At the PET-OMat-S (machine-learned potential) level, ScIr2In (Fm-3m) shows a volume per atom of 16.9 A^3/atom.